Crystal & Space group & System & Method & Conduction-band effective mass [m_e] \\
\hline
LiCa2AgCl6 & R3 & at 1.5 GPa & LAK & 0.51 \\